Simulation summary

With r²SCAN, we obtain for fcc Al(111) with 8.1 × 10¹⁴ F atoms/cm², randomly deposited and annealed (configurational average (2 samples), supercell area A = 111 Å²) a mean Al-F nearest-neighbour distance for bonds between added atoms and the substrate of 1.79 Å.